Computed values

ωB97M-V//ωB97X-D3(BJ) predicts that the dissociation of gaseous HfF3(NH3)⁺ into HfF2(NH3) and F⁺ (remark: not checked against measurements; the spin-orbit correction may lower a closed shell slightly too much) has a D(0 K) of 18.25 eV.
HSE predicts that an O interstitial defect complexed with a Si vacancy in Si (charge +1, spin 1/2, about C2v symmetry, nucleus: O with 2 Si at 1.71 Å, part of the defect, 3.23 Å from the atom with the most spin) has an integrated p spin density inside the atomic PAW sphere of 0.012 electrons.
HSE06 on r²SCAN+rVV10 geometries gives defective TiO2 (structure type α-PbO2) with 1 O missing and 2 Ti substituted by Gd in 8 f.u. (most stable of the configurations tested, unstressed, P1 space group) (remark: not checked against measurements; the α-PbO2-type cell is probably only metastable; the α-PbO2-type cell is partly reconstructed; the α-PbO2-type cell's phonons weren't tested; 4f levels left out) a calculated Eg of 4.60 eV.
r²SCAN gives the In-Zn pair (In on Ag's site and Zn on Ag's site) in Ag in Fm-3m (cell with 108 lattice sites, actual separation 3.01 Å, nominal site separation 2.90 Å, 4 mutual host neighbours) a change in total relaxation volume on association of the two defects of 1.3 Å^3, a largest displacement among the host lattice atoms of 0.03 Å, a Bader charge on In of 0.43 e, a d_min(In-Ag) of 2.91 Å, a displacement of In from the ideal lattice site of 0.00 Å and a Bader charge on Zn of 0.30 e.
ωB97M-V//ωB97X-D3(BJ) gives the gas-phase dissociation GaF3(OMe2)⁻ (in loosely held pieces) → GaF2(OMe2)⁻ (as loosely held pieces) + F (remark: not checked against measurements) a D(0 K) of 3.95 eV.
rev-vdW-DF2 on r²SCAN+rVV10 geometries gives the reaction B-C + H2 → B-H + H-C of one molecule with one B-C bond in amorphous SiBCN containing 8 atomic percent hydrogen (modeled as Si28B24N54C8H10) (single site chosen for low TS energy, bond length: 1.72 Å, attacked B coordination: 1 N + 2 C, leaving C coordination: 4 B, angles to the bond at that C: 87°, 109°, 119°) (remark: the same calculation in r2SCAN+rVV10 missed its lab check on reaction energies; the glass is a bond-switching model; this glass's gap and easiest reactions may be those of defects) a ΔEr with respect to the isolated gas molecule and the empty glass host (exothermic if < 0) of -0.67 eV.
DD-r²SCAN gives an oxygen–gallium divacancy in β-Ga2O3 in C2/m (energetically preferred configuration in each charge state) (remark: not checked against measurements) a transition level ε(0/-) measured from the VBM of 2.80 eV, a pressure coefficient of ε(0/-1) − EV of 15 meV/GPa and a rate of change with pressure of EC − ET for the (0/-1) level of 30 meV/GPa.
RPBE-D3//r²SCAN+rVV10 predicts that NO/hydroxylated anatase TiO2(001), terminal OH density 4.7 nm⁻² (adsorbed as the whole molecule, 0.78 per square nanometre) (remark: not checked against measurements; the real surface's reconstruction is left out) has an adsorption energy (negative if bound) of -0.14 eV.
RPBE//rev-vdW-DF2 predicts that CO2 on the (110) surface of molybdenum precovered with 5.3 carbon atoms per nm² (supercell area of 1.12 nm²) (remark: the same calculation in rev-vdW-DF2 missed its lab check on clean surfaces; the surface itself rearranges; the layer has a lower arrangement that the search missed) has an adsorption energy E_ads (negative = bound) of -1.43 eV and an E_ads − E_ads(clean surface), positive if weaker of -0.85 eV.
optB88-vdW//rev-vdW-DF2 predicts that surface decomposition of SiH2Br* to SiH2* + Br* on the Si termination of NbSi2(10-12) (remark: not checked against measurements) has an energy change of the surface reaction, each species adsorbed on its own of -0.60 eV.
PBE0-D3(BJ) predicts that gaseous TaH2 has a shortest Ta-H bond length (center to ligand) of 1.771 Å, a longest Ta–H coordination distance at the Ta center of 1.781 Å, an intrinsic atomic orbital partial charge on the central tantalum of 0.60 e and a q_Bader(Ta), central atom of 1.01 e.
r²SCAN predicts that dissolved Hf in Ir in Fm-3m (remark: this method missed its lab check on differences between solutes) has an activation energy for vacancy-mediated diffusion at equilibrium, referenced to the most stable site of 4.17 eV.
CCSD(T)//ωB97X-D3(BJ) predicts that the gas-phase dissociation TaCl(OEt) → Ta(OEt) + Cl (remark: not checked against measurements; a ground state's spin is unsure; spin-contaminated) has a BDE at 0 K of 5.31 eV.
r²SCAN+rVV10 gives HfCl4 adsorbed on a full inhibitor layer of isopropanol (bound by iPrOH → C3H7O* + ½ H2; 3.8 per nm²) on clean Ru(0001) surface (surface cell area 1.57 nm²) (remark: not checked against measurements; it binds more strongly between the inhibitors) a molecular E_ads, negative for exothermic adsorption of -0.44 eV.
GGA-PBEsol predicts that BaTiO3 perovskite ((001) epilayer with -2% biaxial strain, sp. gr. P4mm) (remark: not checked against measurements) has a softest optical mode frequency at Γ (20 atoms per cell, LO-TO splitting not included) of 92 1/cm and a frequency of the highest zone-center optical mode (20 atoms per cell, no LO/TO splitting) of 782 1/cm.
r²SCAN+rVV10 gives a free-standing (101) film of 8 cation layers cut from polar orthorhombic (Pca21) ZrO2 (polar axis c, in-plane lattice relaxed, with areas as cut, with 1 × (OH⁻ added on the positive face and H⁺ added on the negative face) per 37 Å² cell) (remark: not checked against measurements; sensitive to the arrangement of H; the k-mesh can miss a band edge) an IP of the P+ surface of 6.19 eV, an ionization energy (IE) at the face with negative polarization charge of 6.28 eV, a depth of the conduction band minimum below the vacuum level of the positive polar face of 2.04 eV, an EA of the negatively polarized surface of 2.12 eV and a calculated Eg (counting any surface states) of 4.15 eV.
B2GP-PLYP-D3(BJ)//ωB97X-D3(BJ) gives the gas-phase electron-impact dissociative ionization SiHClBr2 + e⁻ → Cl⁺ + SiHBr2 + 2e⁻ (remark: not checked against measurements) a 0 K thermochemical limit for the reaction of 17.43 eV.
ωB97M-V/C-PCM//B3LYP-D4 gives the aqueous cleavage of the Si-O bond of Si(CH3)3-OSi(OH)3 (a cluster model of a silylated oxide or low-k film) by F⁻ (microsolvated by 3 extra waters, 1 mol/L etchant, associative route) (remark: this method missed its lab check) a complexation free energy at 25 °C (reactant complex minus separated reactants) of 16.0 kJ mol⁻¹, a Gibbs energy of activation Δ‡G for TS1 measured from the isolated reactants (formation of the Si-F bond, 25 °C) of 86.9 kJ mol⁻¹, a G_rel of the intermediate (adduct, 25 °C, separated reactants as reference) of 72.9 kJ mol⁻¹, a relative free energy of TS2 at 25 °C (Si-O cleavage, separated reactants taken as zero) of 79.3 kJ mol⁻¹ and a ΔG(separated reactants → product complex) at 25 °C of 62.3 kJ mol⁻¹.
r²SCAN ΔSCF on r²SCAN+rVV10 geometries gives a Si atom (bonded to 3 H and N) of intact adsorbed SiH3(NiPr2) on clean α-Al2O3(0001) (at a coverage of 0.73/nm²) (remark: not checked against measurements; at best metastable, as a reacted form is lower) a Si 2p3/2 photoelectron binding-energy shift ΔEb, taking Si bonded to 3 H and N in gaseous SiH3(NiPr2) as zero of -0.02 eV, an initial-state part of the Si 2p3/2 shift (relative to Si bonded to 3 H and N in gaseous SiH3(NiPr2)) of 0.90 eV and a final-state (screening) part of the Si 2p3/2 shift (relative to Si bonded to 3 H and N in gaseous SiH3(NiPr2)) of -0.92 eV.
r²SCAN+rVV10 predicts that Cu6 adsorbed on NH2-terminated α-cristobalite SiO2(101) with 4.9 groups per nm² (minimum-energy piled-up or vertical arrangement) (remark: may include a change of the surface itself; the surface is metastable, as it has a lower form) has a shortest Cu-Cu distance in the cluster of 2.27 Å, a min. distance to a surface nitrogen atom of 1.98 Å, a Bader charge transfer from the cluster to the support (positive when the cluster loses electrons) of -0.10 e, a cluster net spin magnetic moment from Hirshfeld analysis of 0.0 Bohr magnetons and an E_adh, frozen free-cluster reference (positive = bound) of 2.77 eV.
r²SCAN+rVV10 gives a free-standing (111) film of 5 cation layers cut from cubic (Fm-3m) HfO2 (with 4 H2O taken up on each face per 44 Å² cell) (remark: not checked against measurements; the film left that phase as it relaxed, and what it became depends on the search; some molecules are loosely bound and turn easily; sensitive to the arrangement of H) an average metal–oxygen bond distance for O bonded to 3 cations on the side with the lower vacuum level of 2.11 Å, a mean Bader (AIM) charge per O atom bonded to 3 cations at the face whose vacuum level lies lower of -1.32 e, an average metal–oxygen bond distance for O bonded to 4 cations on the side with the lower vacuum level of 2.18 Å, a mean Bader (AIM) charge per O atom bonded to 4 cations at the face whose vacuum level lies lower of -1.34 e, an average bond length d of OH with 1 cation neighbor on the lower-vacuum-level side of 2.14 Å and a mean net charge per OH from Bader analysis (bound to 1 cation, lower-vacuum-level face) of -0.69 e.
r²SCAN+rVV10 gives tetragonal (P42/nmc) Hf0.5Zr0.5O2 with La on 12.5% of the cation sites, Si on 6.25% of the cation sites and compensating vacancies on 3.12% of the O sites (stress-free, one quasi-random Hf13Zr13La4Si2O62 cell) (remark: not checked against measurements; the tetragonal cell is distorted, and is tetragonal only on average) an average ion-clamped dielectric constant ε∞ of 4.68.
r²SCAN predicts that an O atom (bonded to 2 In, 1 Ga and 1 Zn; 2.87 Å from the defect) at an O vacancy holding one H (charge +1; as H on metal; the missing O was bonded to 1 In, 1 Ga and 1 Zn; nearest metals Zn at 1.8 Å, Ga at 2.0 Å, In at 2.7 Å, Zn at 3.3 Å and Zn at 3.4 Å) in amorphous In-Ga-Zn-O (In:Ga:Zn = 5:1:6) (remark: such values missed their lab check; a learned potential made the glass) has a C_Q(¹⁷O) of 2.70 MHz and a quadrupole asymmetry parameter η of 0.84.
LAK on r²SCAN geometries gives an H atom (neighbours Zn at 1.78 Å (which has 4 O), Zn at 1.84 Å (4 O); nearest O at 2.36 and 2.58 Å) with the most spin in its sphere at an O vacancy holding two H (charge +1; as two H on metals; the missing O was bonded to 2 In, 1 Ga and 1 Zn; nearest metals Ga at 2.1 Å, In at 2.2 Å, Zn at 2.3 Å, In at 2.5 Å and Zn at 3.2 Å) in amorphous InGaZnO4 (remark: a learned potential made the glass; the structure isn't a minimum in HSE06; this form is never the stable one in HSE06) a s-channel spin population in the atom's projector augmented-wave sphere of 0.187 electrons.
B3LYP-D4/C-PCM gives the first intermediate in the aqueous cleavage of the Si-O bond of Si(OH)2(O⁻)-OSiH3 (a cluster model of SiO2 in an alkali) by water (helped by H3PO4) (3 further explicit waters, etchant at 1 mol/L, associative path; at this point: adduct) a Si(central)–O(leaving) bond length of 1.714 Å.
PBE0-D3(BJ) gives gaseous GeCl2(NH2)2 a d(Ge-Cl), centre to ligand of 2.148 Å, a d(Ge-N), centre to ligand of 1.799 Å, an intrinsic atomic orbital partial charge on the central germanium of 1.23 e and a q_Bader(Ge), central atom of 2.10 e.
LC-ωPBE-D3(BJ)/SMD//B3LYP-D4 predicts that the cleavage of the Si–O bond in Si(CH3)3-OSi(OH)3 (a model cluster for a silylated oxide or low-k dielectric) by aqueous NH2O⁻ (microsolvated by 3 extra waters, 1 mol/L etchant, associative route) (remark: this method missed its lab check) has an overall free-energy barrier ΔG‡ (25 °C, largest climb from the reactants or any earlier minimum) of 96.6 kJ mol⁻¹ and a log10 of the Eyring rate constant per bond (s⁻¹) at 25 °C and 1 M etchant of -4.1.
CCSD(T)//ωB97X-D3(BJ) predicts that the dissociative ionization channel Ag(allyl)(g) + e⁻ → Ag(g) + allyl⁺(g) + 2 e⁻ (remark: not checked against measurements) has a 0 K thermochemical limit for the reaction of 9.42 eV.
ωB97M-V/SMD//B3LYP-D4 with no outer waters gives the aqueous conversion of [Hf(C4H3O6)(OH)2(H2O)]⁻ (distorted octahedral, singlet, ligand bound by 1 alcohol O and 2 carboxyl O, protonated at alcohol O) to [Hf(C4H4O6)(OH)3]⁻ (octahedral, singlet, ligand bound by 1 alcohol OH and 2 carboxyl O, protonated at alcohol O and coordinated alcohol O) (balanced by liquid water; ligand, in any protonation state: L-tartrate) (remark: not checked against measurements) a ΔG°(25 °C) of 4.9 kJ mol⁻¹.
r²SCAN with semicore states predicts that an O atom (bonded to 2 In and 1 Ga at 1.86 to 2.14 Å) (the higher in coupling of 2 such) in amorphous In-Ga oxide (In:Ga = 2:1) (defect-free, quenched sample 2) (remark: such values missed their lab check; a learned potential made the glass) has a C_Q(¹⁷O) of 5.76 MHz.
r²SCAN predicts that an O atom (bonded to 2 Ga and 1 Zn; 2.78 Å from the defect) at an O vacancy (charge 0; the missing O was bonded to 3 Ga; nearest metals Ga at 1.4 Å, Ga at 1.6 Å, Ga at 3.3 Å, Zn at 3.3 Å and Zn at 3.3 Å) in amorphous In-Ga-Zn-O (In:Ga:Zn = 1:3:2) (remark: not checked against measurements; a learned potential made the glass; with the core hole its sign may differ) has an O 1s binding energy shift in the initial-state approximation, relative to the O mean in the pristine film of -0.27 eV and a defect-induced initial-state shift in the O 1s binding energy of the same atom of -0.22 eV.
HSE gives a Si interstitial defect in wurtzite CdSe (using elemental reference phases for the atomic chemical potentials) (remark: a lower state may be missing; the guest may have taken a host atom's site; not checked against measurements) a formation energy (charge +4, Fermi level at VBM) of -0.28 eV.